r2SCAN run on Pt₈Te in I4/mmm, no. 139, (001) surface plane, 4.0 Å film finished: average nearest-neighbour interatomic distance = 2.670 angstrom, slab thickness d between the centres of the outermost atoms = 2.341 angstrom, shortest interatomic distance = 2.641 angstrom
PET-MAD-S 1.6 (machine-learned potential) run on YZrZn₂ in Fm3̄m, no. 225, (110) surface plane, 7.2 Å film finished: surface energy σ = 1.38 J/m2
PBEsol run on Sc4CoRu3C8 in I-42m finished: calculated band gap E_g = 0.00 eV
r2SCAN run on Ga₅PSb₄ in Imm2, no. 44, (100) surface plane, 6.3 Å film finished: average nearest-neighbour interatomic distance = 2.531 angstrom, slab thickness d between the centres of the outermost atoms = 4.930 angstrom, shortest interatomic distance = 2.327 angstrom
HISS run on InGa₄NAs₄ in R3m, no. 160, (112̄0) surface plane, 5.9 Å film finished: calculated smallest valence-to-conduction band gap at the same k-point = 1.502 eV
HSE06 run on Rb₂VCl₃F in Immm, no. 71, (100) surface plane, 6.3 Å film (remark: not the ground state) finished: highest spin moment of any atom = 2.366 μB
PBEsol run on TiSbP₃ in Pm, no. 6 finished: mean bond length at the P site for 2-fold coordination = 2.346 angstrom, mean bond length at the Sb site for 2-fold coordination = 2.543 angstrom
WC run on LaCo4B4 in P42/n, (001) surface, 7.5 Å film (remark: doubtful: it includes the strain energy of another functional's geometry) finished: surface energy σ = 2.76 J/m2
HSE06+D3(BJ) run on Hf₂VS₂Se₄ in Cm, no. 8 finished: net magnetization = 0.15 μB per atom
r2SCAN run on Ti₂Cu₃Ga in P2/m, no. 10 finished: net magnetization = 0.42 μB per atom
r2SCAN run on HfFeP in Pnma, no. 62, (100) surface plane, 12.4 Å film finished: density of states within about 0.2 eV of the Fermi energy = 0.662 states/eV per atom
r2SCAN+D3(BJ)-ATM run on CaOCl, neutral oxygen vacancy (VO) in a sheet, 24-atom cell finished: IP = 7.68 eV
r2SCAN+SOC run on YCuP in I41md finished: density of states within about 0.2 eV of the Fermi energy = 0.397 states/eV per atom
LDA run on AuSnSb in F4̄3m, no. 216, neutral tin-on-gold antisite (SnAu), 24-atom cell finished: density of states within about 0.4 eV of the Fermi energy = 0.370 states/eV per atom
PBEsol run on Ru₂NiGeSi₂ in P4/mmm, no. 123, (110) surface plane, 8.4 Å film finished: work function φ = 4.87 eV
AM05 run on Rb2TiBr4I2 in C2/m, (010) surface, 7.5 Å film finished: conduction band minimum below the vacuum level = 4.48 eV
r2SCAN run on Hf₂Zr₂Ta₃NbSn₄ in C2, no. 5 finished: formation enthalpy = -0.36 eV atom⁻¹
MACE-MPA-0 (machine-learned potential) run on TiVInC in P63mc finished: cell volume per atom = 14.3 Å3/atom
r2SCAN run on Ba4Sc3O10 in I4/mmm, neutral Ba vacancy (9-fold site), 34-atom cell, from the pure elements finished: formation enthalpy = 10.04 eV
OFR2 run on Hf₃Ge₂ in P4/mbm, no. 127 finished: density of states within about 0.4 eV of the Fermi energy = 0.649 states/eV per atom
HSE06 run on Sc₂AsSe, film, in (112̄0) orientation,, about 10 Å thick ({110} on the underlying cubic axes), with Lu for the outermost Sc finished: density of states within about 0.2 eV of the Fermi energy = 0.342 states/eV per atom
r2SCAN run on YMn₆Ge₆ in P6/mmm, no. 191, (101̄1) surface plane, 7.7 Å film finished: average nearest-neighbour interatomic distance = 2.557 angstrom, slab thickness d between the centres of the outermost atoms = 7.054 angstrom, shortest interatomic distance = 2.499 angstrom
PBEsol run on TiTaSb in I4/mmm, no. 139 finished: incompressibility = 139 GPa
MS0 run on Ru₂PtCoAl₄ in P4/mmm, no. 123 finished: density of states within about 0.4 eV of the Fermi energy = 0.336 states/eV per atom
PBEsol run on La₂Pd₄AuSb₃ in P4̄m2, no. 115, neutral interstitial gold (Auᵢ), 30-atom cell, from the pure elements finished: formation enthalpy = 1.10 eV
PBEsol run on Co₂HfSi₂ in I4/mmm, no. 139, sodium replacing hafnium (NaHf), 1 in 5 finished: ΔE_sub = 2.86 eV
HSE06 run on Ge3Si in P21/m, Sb substituting for Ge (site 4 of 6), 1 in 24 finished: calculated maximum gap around the Fermi energy = 0.643 eV, calculated energy separation between the highest filled and lowest empty states = 0.000 eV
HSE06 run on HfMoN in P3m1, no. 156, phosphorus replacing nitrogen (PN), 1 in 9 (remark: doubtful: it includes the strain energy of another functional's geometry) finished: ΔE_sub = 0.62 eV
r2SCAN run on LuPdAu₃ in Cm, no. 8 finished: density of states within about 0.4 eV of the Fermi energy = 0.345 states/eV per atom, LuPd₄–LuAu₄ mixing energy (I4/m endmembers as reference) = -33.53 meV per atom
HSE06+D3(BJ) run on Pt₄S₂Se₃Te₃, antimony replacing tellurium (SbTe) (site 1 of 3) in a sheet, 1 in 6 finished: calculated energy separation between the highest filled and lowest empty states = 0.000 eV
PBEsol run on Mg2Al2S2Se3, neutral Se vacancy (6-fold site) in a sheet, 36-atom cell finished: work function φ = 3.28 eV
r2SCAN run on MnFe₃Co₃Pt in P4mm, no. 99 (remark: not the ground state) finished: density of states within about 0.4 eV of the Fermi energy = 0.783 states/eV per atom, spin polarization near E_F = -59.48 %, highest spin moment of any atom = 3.497 μB